First-principles data

- orthorhombic FePt5 [No. 65]: r2SCAN bulk modulus K 253 GPa
- tetragonal Sr4CdTl3 [No. 139]: r²SCAN+rVV10 E_f -0.49 eV atom⁻¹
- Sb(N3)Cl4 [P21/c], (101) surface: r²SCAN+rVV10 surface energy per unit area 0.11 J/m^2
- tetragonal Ba3Ag2 [No. 139]: r²SCAN+rVV10 maximum plasma frequency over all directions 3.51 eV
- monoclinic In2Sn [No. 12], (111) face: r²SCAN+rVV10 (remark: perhaps lowered by a distortion) surface energy per unit area 0.52 J/m^2
- hexagonal PdBi [No. 194], (10-10) face: r2SCAN electron work function 4.23 eV
- cubic ordered ZnSe0.25S0.75 [No. 215], temperature: 300, mass of: S, mass: 79.0: Boltzmann equation in r²SCAN, with S's mass set to 79 off-diagonal share of the phonon thermal conductivity at 300 K from r2SCAN Boltzmann transport with one atomic species assigned a different mass 1.77 %, four-phonon scattering fraction for heat-carrying modes at 300 K from the Boltzmann transport equation with r2SCAN and an altered atomic mass for one element 15.5 %, mean free path above which phonons carry half of the heat at 300 K (Boltzmann transport equation, r²SCAN, altered mass for one element) 105.1 nm, κL along a at 300 K (BTE, r2SCAN, one element's mass modified) 20.34 W/m-K, b-axis lattice thermal conductivity at 300 K (BTE, r2SCAN) with the atomic mass of one element changed 20.34 W/m-K, lattice thermal conductivity along the c axis at 300 K (BTE, r2SCAN, one element's mass modified) 20.34 W/m-K
- In2Ge2O7 [Fd-3m]: r²SCANh ε∞ 4.06, frequency of the lowest Γ-point optical mode 52 cm^-1, top of the phonon spectrum at Γ with the LO–TO correction applied 838 cm^-1
- tetragonal TlY5Te4 [No. 87]: r2SCAN r2SCAN electron-phonon resistivity at 300 K in the lowest-resistivity direction 34.62 uOhm cm
- cubic Zr12Tl3Sn [No. 229]: r2SCAN net magnetization 0.00 μ_B/atom
- antiperovskite Sc3InN: phonons alone in r²SCAN, at 300 K electron MFP at 300 K (r²SCAN, incl. SOC correction if any) 9.8 nm, intrinsic (phonon-limited) resistivity ρ at 300 K 21.46 uOhm cm
- tetragonal ordered MgTe0.75Se0.25 [No. 115]: r²SCAN+rVV10 calculated Eg 2.76 eV
- tetragonal CaMnSi [No. 129]: r2SCAN E_f -0.53 eV atom⁻¹
- cubic ZrNi4Pt [No. 216]: r2SCAN cell volume per atom 12.7 Å^3/atom
- RbMg4P3 [P4/mmm]: r²SCAN+rVV10 a-axis lattice thermal conductivity at 300 K (r2SCAN, phonon BTE) 4.05 W/m-K, lattice contribution to the thermal conductivity along b at 300 K (Boltzmann transport, r2SCAN meta-GGA) 4.05 W/m-K, lattice thermal conductivity along the c axis at 300 K (BTE, r2SCAN) 0.92 W/m-K, thermal-conductivity-weighted median phonon mean free path at 300 K from r2SCAN BTE calculations 8.1 nm, mean κ_lat at 300 K with no phonon–isotope scattering (r2SCAN phonon BTE) 3.08 W/m-K, 4-phonon to total scattering rate ratio for heat-carrying modes (phonon BTE, r2SCAN, 300 K) 20.1 %
- orthorhombic PbIn2S4 [No. 62]: phonons at Γ and the response to a field (r²SCAN+rVV10) ε_static as supplied to AMSET 57.0, effective polar-mode energy Epo 25 meV
- LiFe2 [Fd-3m]: r2SCAN bulk modulus K 79 GPa
- orthorhombic Y6Ir5 [No. 71], (001) face: r²SCAN+rVV10 surface energy per unit area 1.47 J/m^2
- monoclinic Sr2SiS4 [No. 11]: r2SCAN shear modulus 18 GPa, Young's modulus E 48 GPa
- monoclinic CuPO4 [No. 15]: r²SCAN+U a-axis lattice thermal conductivity κ_lat at 300 K (r2SCAN+U, phonon BTE) 20.98 W/m-K, lattice contribution to the thermal conductivity along b at 300 K (Peierls–Boltzmann equation, r2SCAN with a Hubbard U correction) 8.46 W/m-K, c-axis lattice thermal conductivity at 300 K from the Boltzmann transport equation with r2SCAN+U 13.60 W/m-K, largest principal value of the r2SCAN+U BTE lattice thermal conductivity tensor at 300 K 21.08 W/m-K, thermal-conductivity-weighted median phonon mean free path Λ50 at 300 K (Boltzmann transport, r2SCAN with Hubbard U) 57.1 nm, average lattice thermal conductivity of the isotopically pure crystal at 300 K (BTE, r2SCAN+U) 14.29 W/m-K
- Nd2RhAg [P21/m], (001) surface: r2SCAN surface energy per unit area 0.99 J/m^2
- orthorhombic Y2Ni2Sn [No. 71], (013) face, spin-unpolarized: r²SCAN+rVV10 electron work function 3.65 eV
- orthorhombic SrZn4Ge2 [No. 65]: r2SCAN cell volume per atom 18.6 Å^3/atom
- tetragonal Cs2IrOCl5 [No. 107]: HSE06 calculated Eg 2.69 eV